First-principles data

CCSD(T)//ωB97X-D3(BJ) gives the gas-phase dissociation Hdmap → (CH3)2NCH2CHCH3 + OH (parent molecule: 1-dimethylamino-2-propanol) (remark: not checked against measurements) a bond cleavage energy at 0 K of 4.14 eV.

B2GP-PLYP-D3(BJ)//ωB97X-D3(BJ) predicts that the gas-phase dissociation SiEt3Cl → SiEt2Cl + C2H5 (remark: not checked against measurements) has a bond cleavage energy at 0 K of 3.71 eV.

B2GP-PLYP-D3(BJ)//ωB97X-D3(BJ) predicts that the unimolecular decomposition of RuH2(CO)4(g) to RuH(CO)4(g) and H(g) (remark: not checked against measurements) has a bond cleavage energy at 0 K of 2.99 eV.

B2GP-PLYP-D3(BJ)//ωB97X-D3(BJ) predicts that the gas-phase dissociation AlH2Ph → AlHPh + H (remark: not checked against measurements) has a bond cleavage energy at 0 K of 3.55 eV.

PBE0-D3(BJ)//ωB97X-D3(BJ) predicts that the unimolecular decomposition of GaF2(OH)(g) to GaF(OH)(g) and F(g) (remark: not checked against measurements) has a bond cleavage energy at 0 K of 5.05 eV.

B2GP-PLYP-D3(BJ)//ωB97X-D3(BJ) predicts that the unimolecular decomposition of SnF3Br(g) to SnF2Br(g) and F(g) (remark: not checked against measurements) has a bond cleavage energy at 0 K of 4.51 eV.

r2SCAN-D4//ωB97X-D3(BJ) gives the unimolecular decomposition of SnH2F2(g) to SnH2F(g) and F(g) (remark: not checked against measurements) a bond cleavage energy at 0 K of 4.99 eV.

CCSD(T)//ωB97X-D3(BJ) predicts that the gas-phase dissociation SiCpCl → SiCl + Cp (remark: not checked against measurements) has a bond cleavage energy at 0 K of 3.16 eV.

ωB97M-V//ωB97X-D3(BJ) predicts that the unimolecular decomposition of PCl4(g) to PCl3(g) and Cl(g) (remark: not checked against measurements) has a bond cleavage energy at 0 K of 0.91 eV.

B2GP-PLYP-D3(BJ)//ωB97X-D3(BJ) gives the gas-phase dissociation Ge(OH)(dmamp) → Ge(OH) + dmamp (dmamp: 1-dimethylamino-2-methyl-2-propoxo) (remark: not checked against measurements) a bond cleavage energy at 0 K of 4.71 eV.

B2GP-PLYP-D3(BJ)//ωB97X-D3(BJ) predicts that the unimolecular decomposition of RhCl(PF3)(g) to Rh(PF3)(g) and Cl(g) (remark: not checked against measurements; a ground state's spin is unsure) has a bond cleavage energy at 0 K of 3.01 eV.

ωB97M-V//ωB97X-D3(BJ) gives the unimolecular decomposition of POCl2(g) to PCl2(g) and O(g) (remark: not checked against measurements) a bond cleavage energy at 0 K of 4.78 eV.

PBE0-D3(BJ)//ωB97X-D3(BJ) predicts that the unimolecular decomposition of InCl(NH3)(g) to In(NH3)(g) and Cl(g) (remark: not checked against measurements) has a bond cleavage energy at 0 K of 4.51 eV.

r2SCAN-D4//ωB97X-D3(BJ) predicts that the reaction Ni(C2H4)(CO)2(g) → Ni(CO)2(g) + C2H4(g) (remark: not checked against measurements) has a bond cleavage energy at 0 K of 1.65 eV.

ωB97M-V//ωB97X-D3(BJ) predicts that the gas-phase dissociation RuH2(CO)3 → RuH(CO)3 + H (remark: not checked against measurements) has a bond cleavage energy at 0 K of 2.88 eV.

PBE0-D3(BJ)//ωB97X-D3(BJ) predicts that the reaction CH2OH(g) → CH2(g) + OH(g) (parent molecule: hydroxymethyl radical) (remark: not checked against measurements) has a bond cleavage energy at 0 K of 4.52 eV.

CCSD(T)//ωB97X-D3(BJ) gives the reaction Ni(CO)2(PH3)(g) → Ni(CO)2(g) + PH3(g) (remark: not checked against measurements; some of this molecule's thresholds have a large triples correction) a bond cleavage energy at 0 K of 1.22 eV.

B2GP-PLYP-D3(BJ)//ωB97X-D3(BJ) predicts that the gas-phase dissociation Li(MeCp) → Li + MeCp (remark: not checked against measurements) has a bond cleavage energy at 0 K of 3.49 eV.

r2SCAN-D4//ωB97X-D3(BJ) predicts that the gas-phase dissociation TiMe3 → TiMe2 + CH3 (remark: not checked against measurements) has a bond cleavage energy at 0 K of 2.64 eV.

CCSD(T)//ωB97X-D3(BJ) gives the gas-phase dissociation Ta(NH2)3 → Ta(NH2)2 + NH2 (remark: not checked against measurements) a bond cleavage energy at 0 K of 4.29 eV.

PBE0-D3(BJ)//ωB97X-D3(BJ) gives the gas-phase dissociation IrCp(C4H6) → Ir(C4H6) + Cp (ligand: butadiene) (remark: not checked against measurements) a bond cleavage energy at 0 K of 5.45 eV.

ωB97M-V//ωB97X-D3(BJ) predicts that the gas-phase dissociation SeH(tBu) → Se(tBu) + H (remark: not checked against measurements) has a bond cleavage energy at 0 K of 3.19 eV.

r2SCAN-D4//ωB97X-D3(BJ) predicts that the gas-phase dissociation WOCl4(OMe2) → WCl4(OMe2) + O (remark: not checked against measurements) has a bond cleavage energy at 0 K of 6.29 eV.

PBE0-D3(BJ)//ωB97X-D3(BJ) predicts that the reaction TiCl3(NCO)(g) → TiCl3(g) + NCO(g) (remark: not checked against measurements) has a bond cleavage energy at 0 K of 3.97 eV.

ωB97M-V//ωB97X-D3(BJ) gives the unimolecular decomposition of CFClI2(g) to CFClI(g) and I(g) (remark: not checked against measurements) a bond cleavage energy at 0 K of 1.79 eV.

CCSD(T)//ωB97X-D3(BJ) predicts that the gas-phase dissociation MeNHNH2 → NHMe + NH2 (parent molecule: methylhydrazine) (remark: not checked against measurements) has a bond cleavage energy at 0 K of 2.66 eV.

CCSD(T)//ωB97X-D3(BJ) predicts that the unimolecular decomposition of CH2FCH2(g) to C2H3F(g) and H(g) (parent molecule: 2-fluoroethyl radical) (remark: not checked against measurements) has a bond cleavage energy at 0 K of 1.35 eV.

PBE0-D3(BJ)//ωB97X-D3(BJ) gives the unimolecular decomposition of ScO(OH)(g) to Sc(OH)(g) and O(g) (remark: not checked against measurements) a bond cleavage energy at 0 K of 6.61 eV.

r2SCAN-D4//ωB97X-D3(BJ) gives the unimolecular decomposition of XeF2(g) to XeF(g) and F(g) (remark: not checked against measurements) a bond cleavage energy at 0 K of 2.33 eV.

ωB97M-V//ωB97X-D3(BJ) predicts that the gas-phase dissociation SiCl3(NHMe) → SiCl3 + NHMe (remark: not checked against measurements) has a bond cleavage energy at 0 K of 4.49 eV.

PBE0-D3(BJ)//ωB97X-D3(BJ) gives the gas-phase dissociation AlMe(NEt2) → Al(NEt2) + CH3 (remark: not checked against measurements) a bond cleavage energy at 0 K of 1.74 eV.

PBE0-D3(BJ)//ωB97X-D3(BJ) predicts that Cr(OH)(g) dissociating to Cr(g) and OH(g) (remark: not checked against measurements) has a bond cleavage energy at 0 K of 3.47 eV.